First-principles data

Bis(ethylcyclopentadienyl)ruthenium adsorbed on a full inhibitor layer of (diethylamino)trimethylsilane (bound by SiMe3(NEt2) + H* → SiC3H9* + C4H11N; 2.8 per nm²), less one molecule per cell, on OH-terminated amorphous SiO2 (4.1 OH nm⁻²) (simulation cell cross-section 1.45 nm²) was studied in transition-state theory on HSE06-D3(BJ)//r2SCAN+rVV10 (remark: not checked against measurements; one patch of a glass that a learned potential made; the slab has a lower form; with estimated vibrations), where its molecular desorption activation energy from the local Arrhenius slope at 250 °C equals 0.80 eV, its log10 of the molecular desorption rate constant in s⁻¹ at 150 °C equals 8.6, its log10 of the molecular desorption rate constant in s⁻¹ at 250 °C equals 10.5 and its log10 of the molecular desorption rate constant in s⁻¹ at 350 °C equals 11.7. Within transition-state theory on HSE06-D3(BJ)//r2SCAN+rVV10, RuO4 adsorbed on bare noncrystalline HfO2 (simulation cell cross-section 1.19 nm²) (remark: not checked against measurements; one patch of a glass that a learned potential made) is found to have a molecular desorption activation energy from the local Arrhenius slope at 250 °C of 1.15 eV, a log10 of the molecular desorption rate constant in s⁻¹ at 150 °C of 3.4, a log10 of the molecular desorption rate constant in s⁻¹ at 250 °C of 6.0, a log10 of the molecular desorption rate constant in s⁻¹ at 350 °C of 7.8 and a log10 of the molecular desorption rate constant in s⁻¹ at 450 °C of 9.1. Within transition-state theory on optB88-vdW//r2SCAN+rVV10, tetrakis(ethylmethylamido)hafnium adsorbed on β-Si3N4(0001) surface terminated with 6.0 OH nm⁻² and 6.0 NH nm⁻² (simulation cell cross-section 1.50 nm²) (remark: not checked against measurements; the slab has a lower form) is found to have a molecular desorption activation energy from the local Arrhenius slope at 250 °C of 1.27 eV, a log10 of the molecular desorption rate constant in s⁻¹ at 150 °C of 5.1, a log10 of the molecular desorption rate constant in s⁻¹ at 250 °C of 8.0, a log10 of the molecular desorption rate constant in s⁻¹ at 350 °C of 10.0 and a log10 of the molecular desorption rate constant in s⁻¹ at 450 °C of 11.4. Within transition-state theory on optB88-vdW//r2SCAN+rVV10, benzoic acid adsorbed on bare Ru(0001) (1.01 nm² cell) (remark: not checked against measurements) is found to have a molecular desorption activation energy from the local Arrhenius slope at 250 °C of 2.61 eV, a log10 of the molecular desorption rate constant in s⁻¹ at 150 °C of -11.7, a log10 of the molecular desorption rate constant in s⁻¹ at 250 °C of -5.7, a log10 of the molecular desorption rate constant in s⁻¹ at 350 °C of -1.7 and a log10 of the molecular desorption rate constant in s⁻¹ at 450 °C of 1.2. MoO2Cl2 adsorbed on a full inhibitor layer of dichlorodimethylsilane (bound by SiMe2Cl2 → SiC2H6* + 2 Cl*; 2.0 per nm²) on pristine W(110) (simulation cell cross-section 1.48 nm²) was studied in transition-state theory on r2SCAN+rVV10 (remark: not checked against measurements; the inhibitors move aside, over an unknown barrier; with estimated vibrations), where its molecular desorption activation energy from the local Arrhenius slope at 400 °C equals 2.99 eV, its lg(A/s⁻¹) for desorption of the undissociated molecule, T = 400 °C equals 18.0, its log10 of the molecular desorption rate constant in s⁻¹ at 250 °C equals -10.8, its log10 of the molecular desorption rate constant in s⁻¹ at 400 °C equals -4.4 and its log10 of the molecular desorption rate constant in s⁻¹ at 550 °C equals -0.3. Within transition-state theory on r2SCAN+rVV10, MoO2Cl2 adsorbed on a full inhibitor layer of 1,2-ethanedithiol (bound by ethanedithiol + OH* → C2H5S2* + H2O; 2.7 per nm²) on OH-terminated amorphous Al2O3 (7.2 OH nm⁻²) (simulation cell cross-section 1.11 nm²) (remark: not checked against measurements; one patch of a glass that a learned potential made; the slab has a lower form; with estimated vibrations) is found to have a molecular desorption activation energy from the local Arrhenius slope at 400 °C of 1.01 eV, a lg(A/s⁻¹) for desorption of the undissociated molecule, T = 400 °C of 18.6, a log10 of the molecular desorption rate constant in s⁻¹ at 250 °C of 8.9, a log10 of the molecular desorption rate constant in s⁻¹ at 400 °C of 11.0 and a log10 of the molecular desorption rate constant in s⁻¹ at 550 °C of 12.4.